Simulation summary

Within r2SCAN on HSE06 geometries, a defect pair of Mg at the B position and Si at the B position in h-BN (space group P6₃/mmc) (at the measured lattice, charge +1, spin 1/2, about C1 symmetry, nucleus: B with 3 N at 1.43 to 1.44 Å, 1.43 Å from the atom with the most spin) (remark: in a test radical the isotropic part was over 25% off the all-electron value) is found to have an isotropic ¹¹B hyperfine coupling constant of -22.6 MHz and a ¹¹B anisotropic hyperfine constant b (A∥ = a + 2b) of 4.32 MHz.